Simulation summary

Calculations on Co4 Fe1 Si2 Ti1 (space group R-3m) with r²SCAN yield a calculated density of 7.25 g/cm^3, an E_coh per atom of 5.23 eV/atom and a DOS(EF) of 0.209 per eV per atom. With r²SCAN, we obtain for Au2 Ge2 Tm1 (space group I4/mmm) a formation energy from the elements of -0.41 eV/atom.